Simulation summary

a-SiCN:H with 39 at.% H (modeled as Si36N22C28H54), reaction Si-N + CH3OH → Si-OCH3 + H-N of one molecule with one Si-N bond, single representative site, r(Si–N) = 1.76 Å, 4 N on the attacked Si, 1 H + 2 Si on the leaving N, angles to the bond 112°/113° by r2SCAN+rVV10 (remark: this method missed its lab check on reaction energies; the glass is a bond-switching model; other bonds change too) -> overall reaction energy from the free gas molecule and guest-free glass to the product (negative if downhill) 1.01 eV
amorphous HfO2 with 6.7 OH per nm², reaction [C2H3O2]* + HfCl4 → Cl* + [C2H3O2]HfCl3* at a full inhibitor layer of acetic acid (bound by AcOH + OH* → C2H3O2* + H2O; 6.7 per nm²), less one molecule per cell,, 1.19 nm² cell, gas at 10 Pa by transition-state theory on ωB97M-V//r2SCAN+rVV10 (remark: not checked against measurements; an unconfirmed saddle; in the adsorbed product the ligand only bridges to the surface; one patch of a glass that a learned potential made; with estimated vibrations) -> decadic logarithm of the reverse reaction rate constant, k in s⁻¹, at 250 °C -0.1
interstitial C at the coincidence interface of Al-terminated θ-CuAl2(001) with Ti(0001), one solute atom per 1.08 nm², with Ti strained 0.1% and -3.6% to fit a 3:15 surface-cell match at 15° rotation by PBEsol (remark: the same calculation in r2SCAN missed its lab check; an idealized interface, with no sites tried inside the Ti; the partner has distorted; the interface was relaxed in a higher electronic state; the conductor would break within itself first) -> Δ(2γ_int) per solute atom in the Rice-Wang model, solute on the Ti fracture surface (negative = embrittling) 0.18 eV
clean GaN(11-20) surface, reaction In (adatom) + Ga (top layer) → In (top layer) + Ga (adatom) (an adatom's exchange into the top layer), 1.14 nm² surface cell by r2SCAN+rVV10 (remark: its electronic state is in doubt) -> ΔE_ZPE of activation -0.04 eV
InF3 bulk phase in R-3c, etch reaction InF3(s) + HCOOH(g) → InF2(HCOO)(g) + HF(g) by rev-vdW-DF2//r2SCAN+rVV10 (remark: only r2SCAN+rVV10 has a lab check's verdict) -> overall ΔE per removed atom 2.38 eV
wurtzite-type Ga0.75Sc0.25N containing O at 6.25% of anion sites and charge-balancing cation vacancies at 2.08% of cation sites, zero stress, one Ga35Sc12N45O3 special quasirandom structure (SQS) by HSE06 (remark: this method missed its lab check) -> theoretical bandgap energy (counting any defect levels) 3.0 eV
amorphous In-Ga-Zn oxide (In:Ga:Zn = 3:1:1), O atom (bonded to 3 In and 1 Zn; 3.99 Å from the defect) at interstitial H (charge +1; as a hydroxyl; nearest metals In at 2.6 Å, In at 2.6 Å, In at 2.8 Å, In at 2.9 Å and In at 3.1 Å) by LAK on r2SCAN geometries (remark: such values missed their lab check; a learned potential made the glass) -> ¹⁷O quadrupole coupling constant (C_Q) 2.74 MHz
nickel disilicide, B step edge (close-packed, triangular microfacet) on the (111) face, fluorite structure, unreconstructed, terrace ending in a whole Si-Ni-Si layer, one layer high, from the vicinal (110) surface with terraces 4.4 Å wide, second lowest-energy edge termination in PBEsol at midway chemical potentials, whose least coordinated atom is Ni with 4 neighbours, with 1 fewer Si atom per period than the crystal and its terraces would have, for the Si atom with 5 neighbours within 2.80 Å by PBEsol -> outward displacement from the bulk position normal to the vicinal surface -0.14 Å, mean signed deviation of bond lengths from their bulk values -3.2 %
hydroxylated wurtzite ZnO(0001) (5.6 bridging OH per nm²) with adsorbed HfCl4, non-dissociative adsorption, θ = 0.92 nm⁻² by RPBE-D3//r2SCAN+rVV10 (remark: not checked against measurements; the slab has an unscreened polarization field; a bond of the surface opens) -> adsorption energy, defined as E(adsorbate/surface) − E(surface) − E(free adsorbate) -3.42 eV
tetragonal (P42/nmc) HfO2 with La on 6.25% of the cation sites, compensating vacancies on 1.56% of the O sites and uncompensated vacancies on 3.12% of the O sites, stress-free, one quasi-random Hf30La2O61 cell by r2SCAN+rVV10 (remark: this method missed its lab check; the tetragonal cell is distorted, and is tetragonal only on average) -> ε_r^S (static, mean) 31.7, minimum principal static dielectric constant (clamped, constant strain) 25.5, median principal value of the static relative permittivity tensor, constant strain 30.4, maximum principal static dielectric constant, strain-clamped 39.2
gas-phase reaction Zr(N(CH3)2)4 + cyclo[OSiH2OSiH2] → Zr(OSiH2OSiH2N(CH3)2)(N(CH3)2)3, second reactant: a molecular model of a siloxane ring of two Si; surface modeled: silica by ωB97X-D3(BJ) (remark: the new group bends back onto the metal, which a surface may not allow) -> internuclear distance R(Zr-N) of the ruptured bond in the reaction product 2.62 Å, Mayer bond order between the formerly bonded Zr and N atoms in the product 0.17, r(Zr–O) for the bond formed in the product 2.02 Å, Zr–O Mayer bond order in the product (new bond) 0.75, r(Si–N) for the bond formed in the product 1.76 Å, Si–N Mayer bond order in the product (new bond) 0.93
gas-phase reaction Li(iPrCp) → Li + iPrCp by a collision-limit estimate on ωB97M(2)//PBE0-D3(BJ) (remark: not checked against measurements) -> log10 of the upper limit to the high-pressure-limit rate constant (s⁻¹) at 200 °C -20.9, log10 of the upper limit to the high-pressure-limit rate constant (s⁻¹) at 300 °C -14.3, log10 of the upper limit to the high-pressure-limit rate constant (s⁻¹) at 400 °C -9.6
reaction CHCHCHCHCHC* → CHCHCHC* + C2H2* on Al-terminated γ-TiAl(110) by rev-vdW-DF2 -> carbon–carbon distance in the transition structure (bond being broken) 2.25 Å, magnitude of the TS imaginary frequency with the slab atoms held fixed 265 cm^-1, Q_ads^TS (Bader, net) -4.41 e, ΔE_ZPE‡ for the forward reaction -0.06 eV
R3m-phase InGaZnO4 doped on the Ga site at Sc/(Sc + Ga) = 25 at.% (3.1×10²¹ Sc atoms/cm³), layered Ga/Zn ordering, periodically repeated neutral impurities, r2SCAN lattice of the pure host crystal, spin-orbit coupling not included by LAK on r2SCAN geometries (remark: not checked against measurements) -> doped-to-undoped conduction band velocity ratio at the filling level for one electron per dopant, corrected for supercell band folding 1.02, spectral weight of the unfolded conduction band at the level corresponding to one electron per dopant 92 %, relative Sc weight in conduction-band states at the one-electron-per-dopant filling level 1.4 %, contribution of the replaced host atom to the conduction band before doping, at the Fermi level for one electron per dopant 4.5 %
Ir_5 cluster on α-Al2O3(0001) hydroxylated with 15.3 bridging OH per nm², lowest total energy among the structures sampled, no cluster-surface reaction by PBEsol (remark: the same calculation in r2SCAN+rVV10 missed its lab check) -> E_b = [n E_adatom/slab − E_cluster/slab − (n − 1) E_slab]/n 3.15 eV, energy required to detach a single atom from the cluster onto the bare surface as an isolated adatom 3.75 eV, E_f/atom, referenced to the bulk metal 3.48 eV, E_b/n relative to isolated gas-phase atoms (positive = bound) 4.89 eV, splitting energy into 3-atom + 2-atom adsorbed clusters 4.78 eV
one F atom on free-standing monolayer h-BN with a divacancy by rev-vdW-DF2 on r2SCAN+rVV10 geometries (remark: barely checked against measurements) -> adsorption energy at the most favorable site (isolated-atom reference, positive if exothermic) 6.38 eV, energy relative to ½ F2 (at its deepest site) -5.21 eV, energy relative to an adatom on the pristine sheet (at its deepest site) -4.30 eV